DFT results

| compound | system | theory | remark | result |
|---|---|---|---|---|
| near-interface Si dangling bond backed by three O, SiO₂ on Si(110) | 4.3 Å into the amorphous SiO2 from interface 2, total charge 0, reaction: Si-H + HF → Si-F + H2 | HSE06 + transition-state theory with a kT/h prefactor | one path at one site in one model; the reactants have a lower arrangement; not checked against measurements | log10 of the zero-point-corrected forward rate per second (at 125 °C) -2.2; log10 of the zero-point-corrected forward rate per second (at 400 °C) 4.2 |
| near-interface V_O for SiO₂ on the polar c-plane faces of 4H-SiC | 3.1 Å into the amorphous SiO2 from interface 1, the Si face, (0001), of 4H-SiC against SiO2, total charge 0, reaction: Si-Si + HF → Si-F + H-Si | HSE06 + transition-state theory with a kT/h prefactor | one path at one site in one model; not checked against measurements | log10 of the zero-point-corrected forward rate per second (at 125 °C) 5.8; log10 of the zero-point-corrected forward rate per second (at 400 °C) 8.9; log10 of the zero-point-corrected reverse rate per second (at 125 °C) -16.9; log10 of the zero-point-corrected reverse rate per second (at 400 °C) -4.5 |
| single O vacancy near where Al₂O₃ meets the In-terminated (001) face of InP | 0.1 Å into the amorphous Al2O3 from interface 1, the upper cation-terminated (001) face of InP against Al2O3, total charge +2, reaction: H in the O vacancy + H on a nearby anion → the vacancy + H2 | r2SCAN + transition-state theory with a kT/h prefactor | one path at one site in one model; the reactants have a lower arrangement; not checked against measurements | log10 of the zero-point-corrected forward rate per second (at 125 °C) -15.3; log10 of the zero-point-corrected forward rate per second (at 400 °C) -3.5 |